## KBaTa2O6 [Fm-3m], (211) surface
r2SCAN+rVV10 results
work function: 2.65 eV